formula	system	method	remark	result
dissociation of adsorbed HI into adsorbed H and I on Ir(111) with 13.6 preadsorbed F atoms per nm²	supercell area of 1.03 nm²	RPBE//rev-vdW-DF2	not checked against measurements; an adsorbed state may be short-lived	Δ_rE for separately adsorbed species -0.38 eV
oxygen vacancy near the a-SiO2/β-Ga2O3(-201) interface	3.8 Å into the β-Ga2O3 from interface 2, at a site bonded to 3 Ga, Fermi level at the VBM of β-Ga2O3, against O2 molecules	HISS	one site in one model; not checked against measurements	formation energy for a defect charge of +2 -2.34 eV; formation energy for a defect charge of +1 1.45 eV; formation energy for a defect charge of 0 4.45 eV
Al diffusion along the coincidence-site-lattice interface between Mo(110) and β-Si3N4(0001)	15:2 supercell match, relative rotation 19.5°, with the strain (3.6% and 1.5%) applied to Si3N4	r2SCAN meta-GGA	this method missed its lab check; an idealized interface	ΔE_seg (reference: most stable solute site in bulk Mo, negative = segregation favored) -0.30 eV
aqueous-phase ligand exchange between [Hf(OH)4(H2O)2] and C5H9NO2 yielding [Hf(C5H9NO2)(OH)4(H2O)] + H2O	ligand, in any protonation state: L-prolinate	PBE0-D3(BJ)/SMD//B3LYP-D4 with 12 explicit outer waters	not checked against measurements, and ωB97M-V/SMD's mean absolute error on binding constants is 2.5 log units	log K at 25 °C 2.3
reaction Ru(C6H6)(chd)* → Ru(C6H6)* + chd* on Ru(0001) precovered with 7.5 CO per nm²	1.59 nm² cell, chd: 1,3-cyclohexadiene	optB88-vdW//rev-vdW-DF2	the same calculation in rev-vdW-DF2 missed its lab check on clean surfaces' barriers; the barrier may be too high, as the path starts above the reactants' lowest state; the path may rise further; any barrier to entering the layer is left out; only an estimate, as no saddle converged	transition-state energy relative to the gas-phase reactant 0.40 eV
a-InGaO (In:Ga = 1:1)	O atom (bonded to 2 In and 1 Ga; 2.60 Å from the defect) at an O vacancy holding two H (charge 0; as two H on metals; the missing O was bonded to 3 In and 1 Ga; nearest metals In at 1.9 Å, In at 2.1 Å, Ga at 2.4 Å, In at 2.5 Å and In at 3.9 Å)	r2SCAN meta-GGA	not checked against measurements; a learned potential made the glass; with the core hole its sign may differ	initial-state O 1s binding energy relative to the average for oxygen in the defect-free film -0.14 eV; initial-state O 1s core-level shift (CLS) from the same atom's binding energy in the pristine structure -0.25 eV
hydroxylated α-Al2O3(0001), with 15.3 bridging OH per nm²	reaction O-H* + Al2Cl6 → O-Al2Cl5* + HCl (first ligand exchange), cell area 1.37 nm²	r²SCAN+rVV10	this method missed its lab check on barriers; a barrierless path may exist; a higher saddle may lie on the way; other bonds change too	reverse barrier from the adsorbed products 0.59 eV
layered hexagonal (held flat) GaN with Be on 4.17% of the cation sites and Zr on 4.17% of the cation sites	stress-free, one quasi-random Ga44Be2Zr2N48 cell	r²SCAN+rVV10	-	Q_Bader(Ga), mean 1.70 e; Q_Bader(Be), mean 1.74 e; Q_Bader(Zr), mean 2.33 e; Q_Bader(N), mean -1.73 e
gaseous Hf(OEt)4	name: tetraethoxohafnium	G0W0@ωB97X-D3(BJ)//ωB97X-D3(BJ)	not checked against measurements	binding energy of the occupied level numbered 13 from the HOMO, degenerate sets counted once 29.7 eV
In vacancy near the Al2O3/InP(001) interface with In termination	site 6.5 Å inside InP from interface 1, where the upper (001) face of InP, terminated by cations, meets Al2O3, with 4 P nearest neighbours	r2SCAN meta-GGA	one site in one model; the defect moves or rebonds away from this site; not converged with the cell's size; the same calculation in HSE06 missed its lab check	U_eff (q = 0) 0.12 eV
bulk diffusion of N in Cu	-	RPBE	the same calculation in r2SCAN missed its lab check	energy of N in the substitutional position above its ground-state configuration there 0.69 eV; ΔE(N_i) relative to the most stable N state there 0.00 eV
Ti(CH3)Cl2_ad → Ti(CH3)Cl_ad + Cl_ad on TiSi2(021) (C49 phase, Si termination, axes b > c > a)	-	harmonic transition-state theory on rev-vdW-DF2	this method missed its lab check on barriers; the surface itself rearranges; the saddle has no imaginary mode on a rigid slab; the barrier may be far too high, as the path may not begin at the reactant's lowest pose; the saddle is mainly another motion than the bond's breaking	200 °C forward rate constant, log10(k/s⁻¹) 6.4; 300 °C forward rate constant, log10(k/s⁻¹) 7.5; 400 °C forward rate constant, log10(k/s⁻¹) 8.3